Computed values

According to scalar-relativistic PBE0, a pair of neutral Zr and Ru atoms in vacuum (lowest electronic state found, relative to the separate atoms) (remark: not checked against measurements) has an interaction energy at a separation of 0.3 Å of 10500.8 eV, an interaction energy at a separation of 0.35 Å of 7137.2 eV, an interaction energy at a separation of 0.4 Å of 5065.9 eV, an interaction energy at a separation of 0.45 Å of 3551.2 eV, an interaction energy at a separation of 0.5 Å of 2555.8 eV and an interaction energy at a separation of 0.6 Å of 1436.9 eV.

At the B2GP-PLYP-D3(BJ)//ωB97X-D3(BJ) level, gaseous [MgF2]2 (name: magnesium difluoride dimer) shows a VIE of 13.00 eV.

At the r²SCAN+rVV10//rev-vdW-DF2 level, WOCl3 adsorbed on W(110) (remark: the same calculation in rev-vdW-DF2 missed its lab check on binding energies) shows a harmonic-oscillator adsorption free energy at 10 Pa, 200 °C of -3.89 eV, a harmonic-oscillator adsorption free energy at 10 Pa, 300 °C of -3.58 eV and a harmonic-oscillator adsorption free energy at 10 Pa, 400 °C of -3.28 eV.

At the transition-state theory on rev-vdW-DF2//r²SCAN+rVV10 level, the reaction [C2H5O]* + Hf(NMe2)4 → NMe2* + [C2H5O]Hf(NMe2)3 (Hf(NMe2)4 = tetrakis(dimethylamido)hafnium) at a full inhibitor layer of ethanol (bound by EtOH → C2H5O* + ½ H2; 6.7 per nm²) on pristine (100) surface of TiN (1.78 nm² cell, gas at 10 Pa) (remark: not checked against measurements; from a constrained structure, not a true saddle; with estimated vibrations) shows an Arrhenius parameter E_a for the rate constant from the adsorbed state at 250 °C of 4.36 eV, a log10 of the rate constant from the adsorbed state in s⁻¹ at 250 °C of -34.2 and a base-10 logarithm of the reactive sticking coefficient, 250 °C of -49.7.

At the HSE level, the Cu_{i} defect in α-alumina in R-3c, rhombohedral (in its lowest form at each charge) (remark: the supercell may bias an open shell's anisotropy; not checked against measurements) shows an ε(+3/+2) − E_VBM at ΔV/V = -1.5% (hydrostatic) of 0.715 eV, an ε(+3/+2) − E_VBM at ΔV/V = +1.5% (hydrostatic) of 0.828 eV, an ε(+3/+2) − E_VBM at -2% biaxial (001) strain of 0.646 eV, an ε(+3/+2) − E_VBM at +2% biaxial (001) strain of 0.680 eV, a defect level E(+3/+2) − E_v in the most stable orientation, uniaxially stressed along [100] to -1% strain of 0.729 eV and a defect level E(+3/+2) − E_v in the most stable orientation, uniaxially stressed along [100] to +1% strain of 0.725 eV.

At the r²SCAN+rVV10//rev-vdW-DF2 level, the reaction CH3Cl* → CH3* + Cl* on Al-terminated Al3Ti(110) (remark: not checked against measurements) shows a ΔE of reaction with adsorbates at infinite separation of -1.50 eV.

At the r²SCAN level, Cu substituting for Zn at the (111) coherent twin boundary in ZnSe (zinc selenide) in F-43m, cubic (a rotation twin, charge -1) (remark: not checked against measurements) shows a dopant segregation energy at the site closest to the fault plane, taken from the side of the polar fault with the lower dopant energy, negative values meaning segregation is favored of 0.010 eV and a minimum segregation energy over sites near the planar fault, for the side of the polar fault on which the defect has the lower energy, negative if bound to the fault of 0.000 eV.

According to HSE06 ΔSCF on r²SCAN geometries, As on Si's site next to C on O's site in alpha-quartz SiO2 in P3221 (charge -1, atom: C with 1 O at 1.44 Å, 1 Si at 1.77 Å and 1 As at 1.79 Å, part of the defect) (remark: such values missed their lab check) has a C 1s core-level shift with respect to C_Si in the 0 charge state of -9.90 eV.

At the CCSD(T)//ωB97X-D3(BJ) level, the process NiHCl(g) + e⁻ → NiCl(g) + H⁺(g) + 2e⁻ (remark: not checked against measurements) shows a reaction threshold energy from thermochemistry at 0 K of 16.07 eV.

According to ωB97M-V//ωB97X-D3(BJ), the gas-phase dissociation Re(OMe)⁻ → Re + OCH3⁻ (remark: not checked against measurements) has a dissociation energy (T = 0 K) of 2.19 eV.

According to LAK on r²SCAN geometries, an O atom (bonded to 2 In, 1 Ga and 1 Zn; 2.77 Å from the defect) at an O vacancy holding two H (charge +2; as one H on metal and a hydroxyl; the missing O was bonded to 1 In and 3 Zn; nearest metals Zn at 1.9 Å, In at 1.9 Å, Zn at 2.0 Å, Zn at 3.1 Å and Zn at 3.2 Å) in amorphous InGaZnO4 of low density (4.75 g/cm³) (remark: such values missed their lab check; a learned potential made the glass) has a ¹⁷O quadrupole coupling constant (C_Q) of 3.29 MHz.

According to HSE06 (partly with r²SCAN force constants) + T-matrix and Boltzmann transport, a vacant Ga lattice site in hexagonal gallium nitride (charge -3, no free-carrier scattering, averaged over directions) (remark: the same calculation in r2SCAN missed its lab check on dopants that give free carriers; the defect's scattering is probably a little low; a lower structure may have been missed; this charge state may not be the stable one) has a concentration of defects at which the phonon thermal conductivity at 300 K falls by 10% of 4.1e+18 cm⁻³ and a concentration of defects at which the phonon thermal conductivity at 300 K falls by 50% of 5.4e+19 cm⁻³.

At the r²SCAN level, near-interfacial H_i defect in an a-Al2O3/a-SiO2 stack (2.5 Å into the amorphous Al2O3 from interface 2, bonded to 1 O at charge +1, bonded to 2 Al at charge -1) (remark: one site in one model; a metastable level in HSE06; its depth differs with its charge; the same calculation in HSE06 missed its lab check) shows an E(+1/0) − E_V, with E_V of amorphous Al2O3 of 4.18 eV.

According to r²SCAN, a freestanding nanowire (growth direction [100], diameter 1.06 nm) of Ta (tantalum) in Im-3m, cubic (16 atoms per repeat, 300 K, current along the wire) (remark: not checked against measurements; magnetic here, unlike the bulk, perhaps spuriously; another spin state competes) has a ballistic conductance of 12.1 G₀, a conductance per unit cross-section in the ballistic limit of 1.07 ×10¹⁵ S/m², a ballistic conductance per area normalized to the bulk value of 0.605, an electrical conductivity normalized to the bulk value for the same constant relaxation time of 0.549 and a majority-spin fraction of the ballistic conductance of 67 %.

At the RPBE//rev-vdW-DF2 level, HCHO on Si-terminated MnP-type RhSi(011), axes b < a < c (remark: the same calculation in rev-vdW-DF2 missed its lab check on binding energies) shows a harmonic-oscillator adsorption free energy at 10 Pa, 200 °C of 0.36 eV, a harmonic-oscillator adsorption free energy at 10 Pa, 300 °C of 0.62 eV and a harmonic-oscillator adsorption free energy at 10 Pa, 400 °C of 0.87 eV.

At the B2GP-PLYP-D3(BJ)//ωB97X-D3(BJ) level, the gas-phase dissociative electron attachment e⁻ + nBuSH → nPr + CH2SH⁻ (parent molecule: 1-butanethiol) (remark: not checked against measurements) shows a reaction threshold energy from thermochemistry at 0 K of 2.94 eV.

At the r²SCAN level, an O atom (bonded to 3 Ga; 3.89 Å from the defect) at interstitial H (charge -1; as H on metal; nearest metals Zn at 1.7 Å, Zn at 1.7 Å, Ga at 2.8 Å, Ga at 3.0 Å and Ga at 3.4 Å) in amorphous 1:3:2 indium-gallium-zinc oxide (remark: not checked against measurements; a learned potential made the glass; usually not the lowest form at this charge; without the cell's charged background, about 0.2 eV higher per unit of positive charge; with the core hole its sign may differ) shows an O 1s XPS binding energy shift (initial-state approximation) referenced to the mean of all O sites in the defect-free film of 0.58 eV and an initial-state O 1s core-level shift (CLS) from the same atom's binding energy in the pristine structure of 0.03 eV.

At the rev-vdW-DF2//r²SCAN+rVV10 level, the reaction C2H4(g) → C2H4* (addition to dangling bonds; one C atom bonds to each site) at the two atoms of one dimer (bare Si and bare Si) on otherwise Cl-passivated Si(001)-(2 × 1) surface (2.36 nm² cell) (remark: r2SCAN+rVV10 missed its lab check on barriers) shows a barrier height ΔE‡ referenced to the adsorbed reactant state of 0.07 eV, an E(TS) − E(separated reactants) of -0.89 eV and a barrier ΔE‡ to the back reaction of 1.50 eV.

According to r²SCAN+rVV10//rev-vdW-DF2, the elementary step B2* → 2 B* on IrAl(110) with mixed Al/Ir termination (remark: not checked against measurements) has a ΔE of reaction with adsorbates at infinite separation of -0.95 eV.

At the HSE06 on r²SCAN geometries level, an O vacancy holding one H (charge 0; as H on metal; the missing O was bonded to 3 In and 1 Zn; nearest metals Zn at 1.9 Å, In at 2.2 Å, In at 2.8 Å, In at 3.4 Å and Zn at 3.8 Å) in amorphous 1:1:2 indium-gallium-zinc oxide (remark: not checked against measurements; a learned potential made the glass; this form is never the stable one in HSE06) shows a second-moment width √M_2 of the full In, Ga and H ESR hyperfine envelope of 414.7 mT, an rms width of the whole ESR spectrum from In, Ga and H hyperfine coupling with the dominant nucleus omitted of 29.6 mT and a spin delocalization (participation ratio, fraction of the ~160-atom cell) of 0.038.

According to LDA, Sr-doped polar orthorhombic HfO2 (Pca2₁) with Sr on 3.12% of cation sites and charge-compensating vacancies on 1.56% of O sites ((111) film at +3% biaxial strain, one quasi-random Hf31SrO63 cell, uniform polarization reversal with oxygen crossing the cation planes, through Pbcm) (remark: not checked against measurements) has a ferroelectric switching barrier of 170.7 meV per formula unit, a ΔE(reversed − initial), same dopant site occupancy of -1.7 meV per formula unit and a c-axis spontaneous polarization, half the polarization change on switching of 72.2 μC/cm².

At the r²SCAN+rVV10 level, Ni2/Al(111) (lowest flat-lying form) shows a shortest Ni-Ni bond length in the cluster of 2.43 angstrom, a closest contact with a surface Al atom of 2.23 angstrom, a total Hirshfeld spin moment of the cluster of 0.0 μB and an E_adh, frozen free-cluster reference (positive = bound) of 6.36 eV.

At the RPBE-D3(0) on r²SCAN+rVV10 geometries level, one Cl2 molecule on suspended single-layer h-BN with a tetravacancy (one N plus its three neighbors) whose 6 edge atoms are substituted with O (remark: r2SCAN+rVV10 missed its lab check on the few such cases measured) shows an E_ads (physisorption, negative = bound) of -0.203 eV and a potential energy at the intrapore minimum (free-gas limit taken as zero) of 1.63 eV.

At the r²SCAN+rVV10 level, wurtzite Ga0.75Sc0.25N alloyed with La at 4.17% of the cation sites (stress-free, one quasi-random Ga34Sc12La2N48 cell, lowest unconstrained path found for polarization reversal in 48 formula units) (remark: not checked against measurements) shows a ferroelectric switching barrier of 87.3 meV per formula unit.